First-principles data

formula; system; functional; remark; maximum possible log10 k∞ at 200 °C, k∞ in s⁻¹; maximum possible log10 k∞ at 300 °C, k∞ in s⁻¹; maximum possible log10 k∞ at 400 °C, k∞ in s⁻¹
gas-phase reaction Rh(acac)(chd) → Rh(acac) + chd; acac: acetylacetonato, chd: 1,3-cyclohexadiene; a collision-limit estimate on CCSD(T)//PBE0-D3(BJ); "not checked against measurements; a ground state's spin is unsure"; -16.9; -10.4; -5.9
gas-phase reaction SnMe3(CH2tBu) → SnMe3 + CH2tBu; -; a collision-limit estimate on ωB97M-V//PBE0-D3(BJ); not checked against measurements; -11.3; -5.9; -2.0
gas-phase reaction YCp2(CF3) → YCp2 + CF3; -; a collision-limit estimate on CCSD(T)//PBE0-D3(BJ); "not checked against measurements; the program warned about an electronic state"; -22.0; -14.9; -9.9
gas-phase reaction WF5(OSiMe3) → WF5 + OSiMe3; -; a collision-limit estimate on CCSD(T)//PBE0-D3(BJ); not checked against measurements; -31.6; -22.7; -16.4
the gas-phase reaction Hf(tBu)(OMe)3 → Hf(OMe)3 + tBu; -; a collision-limit estimate on ωB97M-V//PBE0-D3(BJ); not checked against measurements; -8.7; -3.4; 0.3
gas-phase reaction Ba(tfac)2 → Ba(tfac) + tfac; tfac: trifluoroacetylacetonato; a collision-limit estimate on r2SCAN-D4//PBE0-D3(BJ); not checked against measurements; -31.6; -22.5; -16.2
the gas-phase reaction SiMe3(O2CH) → SiMe3 + O2CH; -; a collision-limit estimate on ωB97M(2)//PBE0-D3(BJ); not checked against measurements; -38.9; -28.8; -21.7
gas-phase reaction RhCl(PF3)2 → Rh(PF3)2 + Cl; -; a collision-limit estimate on ωB97M(2)//PBE0-D3(BJ); not checked against measurements; -23.6; -16.5; -11.5
gas-phase reaction SiEt(OMe)3 → SiEt(OMe)2 + OMe; -; a collision-limit estimate on r2SCAN-D4//PBE0-D3(BJ); not checked against measurements; -32.8; -23.7; -17.2
gas-phase reaction MnI2 → MnI + I; -; a collision-limit estimate on ωB97M-V//PBE0-D3(BJ); not checked against measurements; -17.9; -11.9; -7.6
gas-phase reaction PH2(OH) → PH2 + OH; -; a collision-limit estimate on ωB97M-V//PBE0-D3(BJ); not checked against measurements; -23.8; -16.6; -11.5
the gas-phase reaction AlMe2(vinyl) → AlMe2 + vinyl; -; a collision-limit estimate on ωB97M(2)//PBE0-D3(BJ); not checked against measurements; -24.5; -17.0; -11.7
gas-phase reaction MoCpEt(CO)3 → MoEt(CO)3 + Cp; -; a collision-limit estimate on ωB97M(2)//PBE0-D3(BJ); not checked against measurements; -25.3; -17.2; -11.5
gas-phase reaction Mo(EtCp)2H2 → Mo(EtCp)H2 + EtCp; -; a collision-limit estimate on ωB97M-V//PBE0-D3(BJ); "not checked against measurements; unsure, as CCSD(T) disagrees; a ground state's spin is unsure"; -29.3; -20.0; -13.5
the gas-phase reaction LaCl2(NEt2) → LaCl2 + NEt2; -; a collision-limit estimate on CCSD(T)//PBE0-D3(BJ); not checked against measurements; -21.9; -14.8; -9.8
gas-phase reaction S(OEt)2 → S(OEt) + OEt; -; a collision-limit estimate on PBE0-D3(BJ); not checked against measurements; -7.1; -2.3; 1.1